LDA gives zirconium monosilicide (Cmmm) a density of states within about 0.2 eV of the Fermi level of 0.462 states/eV per atom.